Simulation summary

When ordered Ca$_{0.5}$Sr$_{0.5}$HfO$_{3}$ [P4/mmm, No. 123] is calculated with SCAN, the theoretical E$_{g}$ is 4.26 eV. We ran PBEsol on hexagonal NiTe (-1% uniaxial strain along [0001]) and found that its length of lattice vector a is 3.984 Å, its length of lattice vector c is 5.129 Å, its density ρ is 8.777 g/cc, its average nearest-neighbor distance is 2.599 Å, its min. Te–1NN distance is 2.633 Å and its maximum first-shell bond length around tellurium is 2.633 Å. Experimentally, unstrained NiTe (NiAs type, P63/mmc) has a = 3.957, c = 5.354 Å and a density of 8.5 g/cm³ (X-ray density, X-ray powder diffraction). When ordered Hf$_{0.5}$Ti$_{0.5}$Si$_{0.5}$Ge$_{0.5}$ [Pm, No. 6] (-3% biaxial strain in the (001) plane) is calculated with PBEsol, the maximum first-shell bond length around hafnium is 2.874 Å and the (001) out-of-plane strain is 3.129 %. When Al2 Ba1 O6 Ti1 [R32, No. 155] is calculated with PBE, the average electron effective mass is 1.05 mₑ. When Ba3Cr2O5F2 [I4/mmm] is calculated with r2SCAN, the highest spin magnetic moment among all atomic sites is 2.750 Bohr magnetons. We ran PBE on O5 Ta2 [Pmm2, No. 25] (+2.25% shear strain between [001] and [100]) and found that its theoretical E$_{g}$ is 2.00 eV. When unstrained O5 Ta2 (phase not stated) is measured, the band gap is 3.9 eV. We ran PBE on CaCu5-type LaNi5 [P6/mmm] and found that its DOS within ~0.2 eV of E$_{F}$ is 0.998 states/eV per atom, its spin polarisation near the Fermi level is -24.15 % and its highest spin magnetic moment among all atomic sites is 0.315 Bohr magnetons. We ran PBEsol on Ag1 Nb1 [Pm$\bar{3}$m, No. 221] and found that its formation energy from the elements is 0.52 eV atom⁻¹.